First-principles data

We ran B2GP-PLYP-D3(BJ)//ωB97X-D3(BJ) on the gas-phase dissociative ionization e⁻ + GeH2MeCl → GeH2Me + Cl⁺ + 2 e⁻ (remark: not checked against measurements) and found that its thermochemical threshold energy at 0 K is 17.11 eV. When the reaction GeCl4(g) → GeCl3* + Cl* (dissociative adsorption) at neighbouring atoms of two dimers in one row (bare Ge and bare Ge) on otherwise hydrogen-terminated Si(001) 2x1 surface (2.36 nm² slab cell) is calculated with HSE06-D3(BJ)//r2SCAN+rVV10 (remark: not checked against measurements), the adsorption energy before reaction (negative if bound) is -0.52 eV and the reaction energy (from the separated reactants to the product) is -2.95 eV. We ran r2SCAN ΔSCF on HSE06 geometries on a Si atom (bonded to 4 O at 1.60 to 1.65 Å; 5.8 Å into the amorphous SiO2 from the interface) in a stack of nitrided SiO2/Si(001) (remark: atoms' shifts narrowly missed their lab check; one small model of the interface; the frozen core made Si's shifts 12% too large in test molecules; includes this model's interface dipole) and found that its core-level Si 2p binding-energy shift (relative to the mean line inside the Si) is 4.36 eV. When interstitial Co in 3C-SiC (F-43m) is calculated with r2SCAN with HSE06 band edges (remark: a lower state may be missing; a charge may not be stable), the highest stable charge is 3 e. We ran r2SCAN + a Boltzmann size-effect model on C15 Al2Ca (Fd-3m) ((110) top surface, current along [1-10], single crystal with fully diffuse surfaces) (remark: not checked against measurements; its bulk resistivity comes from a calculation that missed its lab check) and found that its thin-film resistivity at 295 K (5 nm thick) is 17.7 μΩ cm, its thin-film resistivity at 295 K (10 nm thick) is 14.1 μΩ cm and its thin-film resistivity at 295 K (20 nm thick) is 12.0 μΩ cm. When initially clean Rh(111) after adsorption of 5.4 H atoms per nm² (lateral cell area of 0.75 nm²) is calculated with r2SCAN+rVV10 (remark: its electronic state is in doubt; r2SCAN+rVV10's magnetism here may be an artefact), the mean Bader charge (added H bonded to 3 Rh, in an fcc hollow) is -0.18 e and the mean H-Rh bond length (added H bonded to 3 Rh, in an fcc hollow) is 1.844 Å. We ran r2SCAN-D4//ωB97X-D3(BJ) on the gas-phase dissociative ionization e⁻ + AlH2(OiPr) → AlH(OiPr)⁺ + H + 2 e⁻ (remark: not checked against measurements) and found that its thermochemical threshold energy at 0 K is 10.23 eV. We ran PBEsol on a 3-atom Al cluster on Ti(0001) (lowest flat-lying form) (remark: the program warned about an electronic state; the slab's magnetism may be an artefact) and found that its shortest Al-Al distance within the cluster is 2.72 Å, its shortest distance to a surface Ti atom is 2.53 Å, its net Hirshfeld spin moment on the cluster is 0.0 μB and its adhesion energy against the free cluster frozen in this shape (positive if bound) is 8.73 eV.